r²SCAN with semicore states run on amorphous InGaZnO4 of low density (4.75 g/cm³), O atom (bonded to 1 In, 1 Ga and 1 Zn at 1.83 to 2.06 Å), defect-free, quenched sample 1 (remark: such values missed their lab check; a learned potential made the glass) finished: ¹⁷O quadrupolar coupling constant C_Q = 5.02 MHz